When the O vacancy in monoclinic HfO2 (threefold O site, charge +2, no free-carrier scattering, averaged over directions) is calculated with HSE06 (partly with r2SCAN force constants) + T-matrix and Boltzmann transport (remark: the same calculation in r2SCAN missed its lab check on dopants that give free carriers; the defect's scattering is probably a little low; the host's anharmonic force constants fit less well than usual; a lower structure may have been missed; this charge state may not be the stable one), the defect density required to reduce the lattice thermal conductivity by 10% at 300 K is 4.7e+19 cm⁻³ and the defect density required to reduce the lattice thermal conductivity by 50% at 300 K is 7.4e+20 cm⁻³.
We ran r2SCAN+rVV10 on the band of the Si-Si stretch of SiH3 bonded to Si (one mode per cell) at the reacting site after the step Si2H6(g) → Si2H5* + H* (at the two atoms of one dimer (bare Si and bare C)) on adsorbate-free Si(001)-(2x1) (2.4 nm² cell) (remark: not checked against measurements; this method's intensities are noisy on Si and Ge, and weak ones by twofold or more; the product may have lower forms) and found that its integrated IR absorption intensity per cell, polarised along the surface normal is 3.5 km/mol.
When a Ga atom (bonded to 4 O; 3.70 Å from the defect) at an O vacancy holding two H (charge +2; as one H on metal and a hydroxyl; the missing O was bonded to 1 In and 2 Ga; nearest metals Ga at 1.8 Å, In at 2.1 Å, Ga at 2.2 Å, In at 3.3 Å and Ga at 3.6 Å) in a-In-Ga-O (cation ratio In:Ga = 1:2) is calculated with LAK on r2SCAN geometries (remark: such values missed their lab check; a learned potential made the glass; the structure isn't a minimum in HSE06), the quadrupole interaction constant C_Q of the ⁷¹Ga nucleus is -12.5 MHz.
We ran HSE06 on a substitutional Mo impurity at the Ge site in rutile GeO2 (in its lowest form at each charge) (remark: the supercell may bias an open shell's anisotropy; not checked against measurements) and found that its algebraically smallest eigenvalue of P_ij, the elastic dipole tensor, in the +1 charge state with E_F at the valence-band edge (positive if the crystal expands) is 6.6 eV, its P_2 (principal elastic dipole components ordered P_1 ≤ P_2 ≤ P_3, positive = expansive), q = +1, E_F = E_VBM is 6.8 eV and its maximum principal elastic dipole, charge +1, E_F − E_VBM = 0 (positive for expansion) is 13.9 eV.
We ran transition-state theory on rev-vdW-DF2//r2SCAN+rVV10 on SiH4 adsorbed on dried non-crystalline SiO2 featuring exposed, strained Si sites and free OH groups at an areal density of 1.4 nm⁻² (1.45 nm² cell, gas at 10 Pa) (remark: not checked against measurements; one patch of a glass that a learned potential made; the slab has a lower form) and found that its log10(equilibrium coverage) of the molecularly adsorbed species at 250 °C, as a fraction of sites and with reactions neglected is -7.5.
We ran r2SCAN+rVV10 on the reaction [C2H5S2]* + MoO2Cl2 → Cl* + [C2H5S2]MoO2Cl at a full inhibitor layer of 1,2-ethanedithiol (bound by ethanedithiol + OH* → C2H5S2* + H2O; 2.7 per nm²) on amorphous Al2O3 with 7.2 OH/nm² (1.11 nm² cell) (remark: not checked against measurements; in the adsorbed product the ligand only bridges to the surface; one patch of a glass that a learned potential made; the slab has a lower form) and found that its E(adsorbed products) − E(separated reactants) is -1.39 eV.
We ran CCSD(T)//ωB97X-D3(BJ) on the gas-phase ligand-exchange reaction AlF3 + SiH2I2 → AlF2I + SiH2FI (remark: not checked against measurements; its basis overbinds saddles with such heavy atoms, so the barrier is probably too low) and found that its singlet TS enthalpy relative to isolated reactants (T = 298 K) is -1.8 kJ/mol.
When O-vacancy defect in a-InGaZnO4 cooled at 270 K ps⁻¹ (mean over 3 sites with 2 In + 1 Ga around the O site, Fermi level at the conduction band minimum, against ½O2) is calculated with HSE06 (remark: a learned potential made the glass; not checked against measurements), the ΔE_f (charge +2) is 3.81 eV.
When an isolated pair of neutral La and W atoms (lowest electronic state found, head-on collision, by centre-of-mass energy) is calculated with scalar-relativistic r2SCAN (remark: not checked against measurements), the apsis of the collision at 1000 eV is 0.757 Å and the apsis of the collision at 3000 eV is 0.560 Å.
When a Zn atom (bonded to 4 O; 3.47 Å from the defect) at an O vacancy holding one H (charge -1; as H on metal; the missing O was bonded to 1 In and 3 Zn; nearest metals Ga at 1.5 Å, In at 1.8 Å, Zn at 2.5 Å, Zn at 2.6 Å and Zn at 3.3 Å) in non-crystalline In–Ga–Zn oxide with [In]:[Ga]:[Zn] = 1:1:4 is calculated with LAK on r2SCAN geometries (remark: such values missed their lab check; a learned potential made the glass; metals trap two of the electrons, and in HSE06 such forms are almost never as stable as charge +1; the sign means little, as η is near 1), the ⁶⁷Zn C_Q is 17.4 MHz.
We ran r2SCAN on a substitutional Y impurity at the Sn site in tetragonal rutile SnO2 and found that its Y–O nearest-neighbour bond length for charge 0 is 2.13 Å, its off-center distance of the Y dopant, charge state 0 is 0.15 Å, its Y–O nearest-neighbour bond length for charge -1 is 2.18 Å and its off-center distance of the Y dopant, charge state -1 is 0.00 Å.
We ran r2SCAN+rVV10 on vacancy-compensated Be-doped wurtzite Al0.67Sc0.33N (Be on 12.5% of cation sites, vacancies on 4.17% of N sites) (stress-free, one quasi-random Al26Sc16Be6N46 cell, uniform polarization reversal through the layered hexagonal structure) and found that its average anion displacement relative to the cations is 0.933 Å and its path-averaged dynamical charge of the anion is -2.99 e.
When the reaction Ge2H4(g) + e⁻ → GeH2GeH(g) + H⁻(g) (parent molecule: digermene) is calculated with ωB97M-V//ωB97X-D3(BJ) (remark: not checked against measurements), the 0 K thermochemical limit for the reaction is 1.94 eV.
When the gas-phase dissociative electron attachment e⁻ + IrMeF2 → IrF2 + CH3⁻ is calculated with ωB97M-V//ωB97X-D3(BJ) (remark: not checked against measurements), the 0 K thermochemical limit for the reaction is 2.30 eV.
When the reaction [C4H7O]* + Hf(MeCp)2Me(OMe) → Me* + [C4H7O]Hf(MeCp)2(OMe)* (Hf(MeCp)2Me(OMe) = methoxo(methyl)bis(methylcyclopentadienyl)hafnium) at a full inhibitor layer of butanal (bound by butanal → C4H7O* + ½ H2; 4.0 per nm²) on clean W(110) (1.48 nm² cell) is calculated with r2SCAN+rVV10 (remark: not checked against measurements; a product has no bond to the surface, and might desorb), the E(adsorbed products) − E(separated reactants) is -0.57 eV.
When Al-doped antipolar orthorhombic Pbca Hf0.5Zr0.5O2 with 6.25% Al on the cation sites and 1.56% charge-compensating O vacancies on the O sites (clamped to the polar phase's (111) plane at +3% biaxial strain, in its own lowest orientation, one quasi-random Hf15Zr15Al2O63 cell) is calculated with r2SCAN+rVV10, the average Bader charge of Al is 2.59 e, the average Bader charge of Hf is 2.73 e, the average Bader charge of Zr is 2.68 e and the average Bader charge of O is -1.37 e.
When near-surface H out-diffusion in Ru(0001) (the most weakly bound atom of an adsorbed layer of 15.7 H atoms/nm² (9 per cell), with the others left on the surface, from its most stable site up to 2.15 Å deep to that on the surface) is calculated with r2SCAN+rVV10 on rescaled rev-vdW-DF2 geometries (remark: not checked against measurements), the overall electronic energy barrier (w/o ZPVE) is 0.07 eV.
We ran r2SCAN on r2SCAN+rVV10 geometries on an unsupported 5-cation-layer Hf0.5Zr0.5O2 (111) slab cleaved from the monoclinic P21/c phase (Hf and Zr in alternate planes, with 2 H2O taken up on each face per 49 Å² cell) (remark: the same calculation in r2SCAN+rVV10 missed its lab check) and found that its surface formation energy (mean of both faces, relative to the crystal and free H2O at 0 K) is 0.36 J/m^2 and its integral adsorption energy per H2O, starting from the uncovered film (negative for exothermic uptake) is -1.607 eV.
When gaseous COS⁻ (doublet, anion of: carbonyl sulfide) is calculated with ωB97X-D3(BJ) (remark: the ion is at best metastable), the harmonic vibrational frequency of mode 1 of 3 (ascending order) is 495 cm-1, the harmonic vibrational frequency of mode 2 of 3 (ascending order) is 743 cm-1 and the harmonic vibrational frequency of mode 3 of 3 (ascending order) is 1727 cm-1.
When the etch step *Ag + *Cl → AgCl(g) (the Ag is an adatom, and takes Cl from the terrace) on Ag(111) with 0.9×10¹⁴ Cl/cm² on its terrace (1.15 nm² cell) is calculated with r2SCAN+rVV10, the ΔE_ZPE for the reaction to the separated products is -0.02 eV.
When diffusion of the Si self-interstitial along the coincidence interface of Si-terminated CoSi2(111) with bcc Ta(110) (matched at 5:8 surface cells, rotated by 24.7°, Ta strained by 0.5% and -1.5%) is calculated with PBEsol (remark: the same calculation in r2SCAN missed its lab check; an idealized interface; metastable, as the host can rebuild around the defect; the defect's lowest form includes an antisite, and might come apart), the migration barrier along [-101] is 0.46 eV, the migration barrier along [1-21] is 0.46 eV, the lowest-direction migration energy relative to bulk is -2.33 eV and the migration barrier in the easiest direction minus the bulk's, plus the segregation energy is -2.75 eV.
We ran HSE06 + Boltzmann transport with a constant mean free path on TaNiB2 (Pnma) (r2SCAN structure, axes b < a < c) (remark: the same calculation in r2SCAN missed its lab check; so anisotropic that a polycrystal's value can lie far from the mean) and found that its Hall carrier density at 295 K from the absolute value of the average Hall coefficient is 0.878 ×10²² cm⁻³ and its Hall mobility per nm of mean free path at 295 K is 3.29 cm² V⁻¹ s⁻¹.
We ran r2SCAN on Si-terminated MnP-type RhSi(100) with a flat, clean surface (cut with its top layer 0.73 Å above the next (Si) layer, primitive surface cell) and found that its top interlayer relaxation Δd_12 (negative = contraction) is 25.3 %.
We ran rev-vdW-DF2 on MoF* on F-precovered Mo(321), 5.4 F nm⁻² (1.11 nm² cell) (remark: the layer rearranges into a higher form than its reference, and a lower one may exist) and found that its total net Bader charge summed over the adsorbate atoms is -0.12 e, its change in work function due to adsorption is 0.24 eV and its ω_max of the adsorbate (harmonic) is 626 cm-1.